Simulation summary

crystal & space group & case & method & density of states within about 0.2 eV of the Fermi energy [states/eV per atom] \\
\hline
ordered Hf$_{0.5}$Ti$_{2.5}$Sn$_2$ & P4/m & +1.5% biaxial strain in (001), no Poisson relaxation & revTPSS & 0.941 \\